Calculated properties

PBEsol ΔSCF on r2SCAN+rVV10 geometries predicts that a surface O atom (bonded to H and 2 La, and to Si of the adsorbate; donating an H bond to O; 0.2 Å above the adsorbate-free surface's top heavy atom) beside the adsorbed product of the step O-H* + Si2Cl6 → O-Si(SiCl3)Cl2* + HCl (SiCl3 = trichlorosilyl) on hydroxyl-covered hexagonal La₂O₃(0001) bearing 10.0 OH groups per square nanometer (coverage 0.83 per nm²) (remark: its lab check passed, but had no case like this; one of several forms of this termination; the surface is metastable, as it has a lower form; the product may have lower forms; a little less sure, as it converged slowly) has an O 1s binding energy (referenced to the vacuum level of the adsorbate-free surface, calibrated to one measured line) of 535.31 eV.

r2SCAN ΔSCF on r2SCAN+rVV10 geometries gives a surface O atom (bonded to Si, and to Si of the adsorbate; 0.3 Å below the adsorbate-free surface's top heavy atom) beside the adsorbed product of the step O-SiMe(OMe)2* + O3 → O-Si(OMe)2(OOOMe)* (earlier: SiMe(OMe)3 binds at O-H and loses OMe as MeOH) on α-cristobalite SiO₂(101) slab with single (Q3) silanols at a coverage of 4.9 nm⁻² (coverage 0.61 per nm²) (remark: its lab check passed, but had no case like this; the product may have lower forms) an O 1s binding energy (referenced to the vacuum level of the adsorbate-free surface, calibrated to one measured line) of 538.28 eV, an O 1s CLS relative to the substrate component of 0.31 eV, an initial-state O 1s chemical shift referenced to the substrate signal of 0.28 eV and a final-state contribution to the O 1s core-level shift relative to the substrate peak of 0.03 eV.

HSE06 ΔSCF on r2SCAN+rVV10 geometries predicts that a surface O atom (bonded to Hf, and to Si of the adsorbate; 0.1 Å above the adsorbate-free surface's top heavy atom) beside reacted SiMeCl3 (split into CH3Cl2Si (on Hf and O) and Cl (on Hf)) on hydroxylated monoclinic HfO₂(1̄11) surface (2.3 terminal OH/nm², 2.3 bridging OH/nm²) (coverage 0.76 per nm²) (remark: its lab check passed, but had no case like this; other products may be lower) has an O 1s binding energy (referenced to the vacuum level of the adsorbate-free surface, calibrated to one measured line) of 535.93 eV and an O 1s CLS relative to the substrate component of 0.74 eV.

r2SCAN ΔSCF on r2SCAN+rVV10 geometries gives a surface O atom (bonded to H and 2 Al, and to Zr of the adsorbate; level with the adsorbate-free surface's top heavy atom) beside the adsorbed product of the step O-H* + O-Zr(C5H5)(NMe2)2* → (O)2Zr(C5H5)(NMe2)* + HNMe2 (earlier: ZrCp(NMe2)3 binds at O-H and loses NMe2 as HNMe2) on hydroxylated α-Al₂O₃(0001) (15.3 bridging OH/nm²) (coverage 0.73 per nm²) (remark: its lab check passed, but had no case like this; the product may have lower forms) an O 1s binding energy (referenced to the vacuum level of the adsorbate-free surface, calibrated to one measured line) of 536.15 eV, an O 1s CLS relative to the substrate component of 1.91 eV, an initial-state O 1s chemical shift referenced to the substrate signal of 1.48 eV and a final-state contribution to the O 1s core-level shift relative to the substrate peak of 0.43 eV.

r2SCAN ΔSCF on r2SCAN+rVV10 geometries predicts that an O atom (in C2H8NOTi; bonded to H and Ti) of the adsorbed product of the step (O)2Ti(NMe2)2* + H2O → (O)2Ti(NMe2)(OH)* + HNMe2 (earlier: Ti(NMe2)4 binds at O-H and loses NMe2 as HNMe2, then the grafted group loses NMe2 as HNMe2 to another O-H) on OH-terminated anatase TiO₂(001) (4.7 terminal OH nm⁻²) (coverage 0.78 per nm²) (remark: its lab check passed, but had no case like this; the real surface's full reconstruction is left out; one NMe2 had taken a further hydrogen beforehand, which the equation doesn't show; the product may have lower forms) has an O 1s binding energy (referenced to the vacuum level of the adsorbate-free surface, calibrated to one measured line) of 537.60 eV, an O 1s CLS relative to the substrate component of 1.95 eV, an initial-state O 1s chemical shift referenced to the substrate signal of 0.38 eV and a final-state contribution to the O 1s core-level shift relative to the substrate peak of 1.57 eV.

HSE06 ΔSCF on r2SCAN+rVV10 geometries gives an O atom (in HO4Ru; bonded to Ru, and to Si of the surface; O-Ru 1.99 Å, O-surface Si 1.63 Å) of reacted RuO4 (split into HO3Ru (with H from the slab, on Si) and O (on Si)) on Si(110) surface with each outermost Si atom capped by one H atom (coverage 0.80 per nm²) (remark: its lab check passed, but had no case like this; other products may be lower) an O 1s binding energy (referenced to the vacuum level of the adsorbate-free surface, calibrated to one measured line) of 533.50 eV.

r2SCAN ΔSCF on r2SCAN+rVV10 geometries predicts that a surface O atom (bonded to 3 Ga; level with the adsorbate-free surface's top heavy atom) beside reacted HCl (split into Cl (on Ga) and H (on O)) on bare (010)-oriented β-Ga₂O₃ surface (coverage 0.73 per nm²) (remark: its lab check passed, but had no case like this; the surface is metastable, as it has a lower form; other products may be lower) has an O 1s binding energy (referenced to the vacuum level of the adsorbate-free surface, calibrated to one measured line) of 536.54 eV, an O 1s CLS relative to the substrate component of 0.20 eV, an initial-state O 1s chemical shift referenced to the substrate signal of 0.26 eV and a final-state contribution to the O 1s core-level shift relative to the substrate peak of -0.06 eV.

PBEsol ΔSCF on r2SCAN+rVV10 geometries predicts that a surface O atom (bonded to Zn, and to Si of the adsorbate; accepting an H bond from O; 0.6 Å above the adsorbate-free surface's top heavy atom) beside reacted SiH3(NiPr2) (split into C6H16NSi (on O) and H (on Zn)) on hydroxylated w-ZnO(0001) with a bridging OH coverage of 5.6 nm⁻² (coverage 0.92 per nm²) (remark: its lab check passed, but had no case like this; the slab has an unscreened polarization field; the slab's own field lowers the top's lines by roughly 0.2 eV against the substrate's; other products may be lower) has an O 1s binding energy (referenced to the vacuum level of the adsorbate-free surface, calibrated to one measured line) of 533.95 eV and an O 1s CLS relative to the substrate component of 0.43 eV.